DFT results

formula; symmetry; case; functional; remark; electron affinity [eV]
YAgSe2; P212121; (001) surface, ending in Se over YAg, Se and Se, from the bulk band edges; HSE06; -; 4.2
Ba₂MnO₃(010) surface; C2/c; 2 Ba termination above 2 O, from the bulk band edges; HSE06; -; -0.9
TbFe3(BO3)4; R32; (01-12) surface, ending in O over TbBO (out of TbFeB2O2) and O, from the bulk band edges; r2SCAN+U; 4f levels left out; 4.3
Cu₂ZnSnSe₃S(11̄0) surface; P1; ZnSe termination above CuSe, from the bulk band edges; r2SCAN; -; 5.3
Bi2PdO4; P4/ncc; (110) surface, ending in half a plane of Bi over 2 O, from the bulk band edges; r2SCAN; -; 2.7
CaBiVO₅(010) surface; Pbca; Bi termination above O, from the bulk band edges; r2SCAN; -; 2.2
Cu2HgSiSe3S; Cm; (010) surface, ending in Cu over Se, from the bulk band edges; r2SCAN; -; 5.0
Sn2TeSe6; C2/m; (40-1) surface, ending in Se over Sn, from the bulk band edges; r2SCAN+rVV10; -; 5.3
In₂AlN₃(110) surface; Cmc2₁; InAlN termination above N, from the bulk band edges; HSE06; -; 4.0
Ca₂NBr(101̄4) surface; R3̄m; Ca termination above NBr, from the bulk band edges; HSE06; -; 0.8
stannite Cu₂CdSiTe₄(001) surface; -; half a layer of Cu termination above 2 Te, from the bulk band edges; r2SCAN+rVV10; -; 3.9
Ba₂SrTeO₆(011̄2) surface; R3̄; 2 O termination above SrTe, from the bulk band edges; r2SCAN; -; 0.9
Li₃AuS₂(011) surface; Ibam; half a layer of Li termination above S, from the bulk band edges; r2SCAN; -; 2.8
CrSiF₆(101̄) surface; P1̄; F termination above F and F, from the bulk band edges; r2SCAN+U; -; 3.6
AgGaTe2; I-42d; (001) surface, ending in half a plane of Te over AgGa, from the bulk band edges; r2SCAN+rVV10; -; 4.0
C₁₄H₁₃AgBF₄N₅(001) surface; P1̄; H (out of CH) termination above H (out of AgH), Ag (out of AgH), C (out of CH) and C, from the bulk band edges; HSE06; -; 2.5
InAsO₄·H₂O(010) surface; P1̄; H (out of OH) termination above O, H, O (out of OH) and In, from the bulk band edges; r2SCAN; -; 3.9
AgGaTeSe(010) surface; Cc; AgTe termination above GaSe, from the bulk band edges; HSE06; -; 4.3
calcite-type GaBO₃(011̄2) surface; -; half a layer of BO termination above O, from the bulk band edges; r2SCAN; -; 3.9
Cs₂KVF₆(011̄2) surface; R3̄m; half a layer of Cs termination above F, from the bulk band edges; r2SCAN+U; -; 1.4
BaY₂CuO₅(100) surface; Pnma; YO₂ termination above BaO, from the bulk band edges; r2SCAN; -; 2.4
C₈H₈NO₉Pr(11̄0) surface; P1̄; half a layer of H termination above C, H, HO, 2 H, CO, C and CHO₃, from the bulk band edges; HSE06; 4f levels left out; 2.5
La2HfO5; Pnma; (101) surface, ending in half a plane of O over Hf, from the bulk band edges; r2SCAN; -; 1.3
V₄Co₅Sb₅(110) surface; I4̄; Co termination above VSb, from the bulk band edges; r2SCAN; -; 3.8